Simulation summary

Cd2ZnS2Se (space group #8), neutral Cd vacancy (V_Cd) (site 3 of 4), cell size N_atoms = 24 | r²SCAN | calculated widest gap near the Fermi level 1.519 eV | calculated gap between filled and empty levels 0.000 eV